Calculated properties

compound	space group	case	theory	remark	result
monoclinic Pd2AsTe	P2_1/c, #14	-	OFR2	doubtful: it includes the strain energy of another functional's geometry	energy of formation -0.3 eV/atom
monoclinic ordered WGe0.5Si1.5	P2_1/m, #11	Al dopant on a Ge site, 1 out of 4	optB88-vdW	-	density of states within about 0.4 eV of the Fermi level 0.213 states/eV per atom
tetragonal Zn2GeSe4	I-42d, #122	-	PET-OMAD-S (machine-learned potential)	-	shear modulus (Hill average) 18.00 GPa; Young's modulus (Hill average) 46.27 GPa; elastic constant C11 42.29 GPa; elastic constant C12 33.17 GPa; elastic constant C13 28.87 GPa; elastic constant C33 58.59 GPa
tetragonal Nb2Co2In(100) surface	P4/mbm, #127	film 10.5 angstroms in thickness	vdW-DF	-	work function 3.7 eV